| Crystal | Space group | Case | Method | Remark | Threshold defect concentration (10% decrease in lattice thermal conductivity κ_lat, 300 K) [per cm³] | Threshold defect concentration (50% decrease in lattice thermal conductivity κ_lat, 300 K) [per cm³] |
|---|---|---|---|---|---|---|
| 4H-SiC | P63mc | Ni on Si's site, 4H polytype, hexagonal (h) Si site, charge -2, 2 unpaired electrons, no free-carrier scattering, averaged over directions | r2SCAN + T-matrix and Boltzmann transport | this method missed its lab check on dopants that give free carriers; the defect's scattering is probably a little low; leaves out scattering by the defect's spin or reorientation | 2.2e+18 | 5.3e+19 |